DFT results

| Crystal | Symmetry | System | Theory | Remark | Result |
|---|---|---|---|---|---|
| Ge | Fd-3m | interstitial Li at the 30° Shockley partial, Burgers vector 1/6⟨112⟩, line along ⟨110⟩, glide plane (111), core structure: glide set, with its core atoms paired along the line, one defect per 16.1 Å of line | dielectric-dependent r2SCAN hybrid on r2SCAN geometries | the same calculation in r2SCAN missed its lab check in Si; an electronic state is unsure | binding energy to the dislocation in charge state +1 (positive = attractive) 0.37 eV |
| Si | Fd-3m | interstitial Al at the Frank partial of interstitial type, Burgers vector 1/3⟨111⟩, line along ⟨110⟩, fault plane (111), core structure: 5/7 ring, with every atom fourfold, one defect per 15.4 Å of line | HSE06 on r2SCAN geometries | the same calculation in r2SCAN missed its lab check | binding energy to the dislocation (positive = attractive) at a Fermi level 0.19 eV above the VBM 1.39 eV; binding energy to the dislocation (positive = attractive) at a Fermi level 0.8 eV above the VBM 1.95 eV |
| gallium(III) nitride | P6₃mc | interstitial Li at the threading mixed (a+c) dislocation, Burgers vector 1/3⟨11-23⟩, line along [0001], glide plane (1-100), lowest core structure found, one defect per 10.4 Å of line | dielectric-dependent r2SCAN hybrid on r2SCAN geometries | the same calculation in r2SCAN missed its lab check in Si; may not be converged with the cell's size | binding energy to the dislocation in charge state +1 (positive = attractive) 1.94 eV |
| tantalum metal | Im3̄m | Ge on Ta's site at the 1/2⟨111⟩ edge dislocation, Burgers vector 1/2⟨111⟩, line along ⟨112⟩, glide plane (110), one defect per 8.0 Å of line | PBEsol | the same calculation in r2SCAN missed its lab check | dislocation binding energy Eb (Eb > 0 means attraction) 0.82 eV |
| metallic rhodium | Fm3̄m | interstitial Rh at the 1/2⟨110⟩ 60° dislocation, Burgers vector 1/2⟨110⟩, line along ⟨110⟩, glide plane (111), one defect per 8.0 Å of line | PBEsol | the same calculation in r2SCAN missed its lab check in other metals; may not be converged with the cell's size | dislocation binding energy Eb (Eb > 0 means attraction) 4.42 eV |
| ruthenium metal | P6₃/mmc | Os on Ru's site at the prismatic ⟨a⟩ edge dislocation, Burgers vector 1/3⟨11-20⟩, line along [0001], glide plane (1-100), one defect per 8.5 Å of line | RPBE on PBEsol geometries | the same calculation in r2SCAN missed its lab check in other metals | dislocation binding energy Eb (Eb > 0 means attraction) 0.02 eV |
| gallium(III) arsenide | F4̄3m | Mg on Ga's site at the As core of the 90° Shockley partial, Burgers vector 1/6⟨112⟩, line along ⟨110⟩, glide plane (111), core structure: glide set, with the double-period reconstruction, one defect per 16.0 Å of line | r2SCAN | this method missed its lab check in Si; includes the potential of a charged line, which depends on the cell | binding energy to the dislocation in charge state -1 (positive = attractive) 0.74 eV |
| carborundum | F4̄3m | interstitial H at the C core of the Lomer edge dislocation, Burgers vector 1/2⟨110⟩, line along ⟨110⟩, glide plane (001), core structure: 5/7 ring, one defect per 12.3 Å of line | HSE06 on r2SCAN geometries | the same calculation in r2SCAN missed its lab check in Si; the crystal between the cell's cores is strongly sheared | binding energy to the dislocation (positive = attractive) at a Fermi level 0.34 eV above the VBM 1.26 eV; binding energy to the dislocation (positive = attractive) at a Fermi level 2.18 eV above the VBM 1.08 eV |
| Cu | Fm-3m | Au on Cu's site at the 1/2⟨110⟩ 60° dislocation, Burgers vector 1/2⟨110⟩, line along ⟨110⟩, glide plane (111), one defect per 7.6 Å of line | r2SCAN on PBEsol geometries | this method missed its lab check | dislocation binding energy Eb (Eb > 0 means attraction) 0.27 eV |
| carbon | Fd3̄m | B on C's site at the 90° Shockley partial, Burgers vector 1/6⟨112⟩, line along ⟨110⟩, glide plane (111), core structure: glide set, with the double-period reconstruction, one defect per 10.1 Å of line | r2SCAN | this method missed its lab check in Si | binding energy to the dislocation (positive = attractive) at a Fermi level 0.01 eV above the VBM 0.97 eV; binding energy to the dislocation (positive = attractive) at a Fermi level 3.88 eV above the VBM 0.89 eV |
| W | Im-3m | Pt on W's site at the 1/2⟨111⟩ screw dislocation, Burgers vector 1/2⟨111⟩, line along ⟨111⟩, one defect per 8.2 Å of line | RPBE on PBEsol geometries | the same calculation in r2SCAN missed its lab check | dislocation binding energy Eb (Eb > 0 means attraction) 1.30 eV |
| indium(III) phosphide | F4̄3m | C on In's site at the P core of the 30° Shockley partial, Burgers vector 1/6⟨112⟩, line along ⟨110⟩, glide plane (111), core structure: glide set, with its core atoms paired along the line, one defect per 16.7 Å of line | r2SCAN | this method missed its lab check in Si | binding energy to the dislocation (positive = attractive) at a Fermi level 0.49 eV above the VBM 0.99 eV; binding energy to the dislocation (positive = attractive) at a Fermi level 0.99 eV above the VBM 1.52 eV |
| Ir | Fm-3m | Fe on Ir's site at the 1/2⟨110⟩ 60° dislocation, Burgers vector 1/2⟨110⟩, line along ⟨110⟩, glide plane (111), one defect per 8.1 Å of line | PBEsol | the same calculation in r2SCAN missed its lab check in other metals | dislocation binding energy Eb (Eb > 0 means attraction) 0.43 eV |
| aluminium | Fm3̄m | Ge on Al's site at the 1/2⟨110⟩ edge dislocation, Burgers vector 1/2⟨110⟩, line along ⟨112⟩, glide plane (111), one defect per 9.8 Å of line | RPBE on PBEsol geometries | the same calculation in r2SCAN missed its lab check | dislocation binding energy Eb (Eb > 0 means attraction) 0.15 eV |
| gallium(III) phosphide | F4̄3m | interstitial O at the P core of the Lomer edge dislocation, Burgers vector 1/2⟨110⟩, line along ⟨110⟩, glide plane (001), core structure: 5/7 ring, one defect per 15.4 Å of line | HSE06 on r2SCAN geometries | the same calculation in r2SCAN missed its lab check in Si; the crystal between the cell's cores is strongly sheared | binding energy to the dislocation (positive = attractive) at a Fermi level 0.37 eV above the VBM 1.37 eV; binding energy to the dislocation (positive = attractive) at a Fermi level 1.59 eV above the VBM 2.07 eV |
| Mo | Im-3m | P on Mo's site at the 1/2⟨111⟩ edge dislocation, Burgers vector 1/2⟨111⟩, line along ⟨112⟩, glide plane (110), one defect per 7.7 Å of line | r2SCAN on PBEsol geometries | this method missed its lab check in other metals | dislocation binding energy Eb (Eb > 0 means attraction) 1.76 eV |
| aluminium nitride | P6₃mc | Al vacancy at the threading edge (a-type) dislocation, Burgers vector 1/3⟨11-20⟩, line along [0001], glide plane (1-100), core structure: 4 ring, one defect per 10.0 Å of line | r2SCAN | this method missed its lab check in Si; may include the metastable core's own relaxation | binding energy to the dislocation (positive = attractive) at a Fermi level 0.56 eV above the VBM 6.29 eV; binding energy to the dislocation (positive = attractive) at a Fermi level 3.09 eV above the VBM 4.07 eV |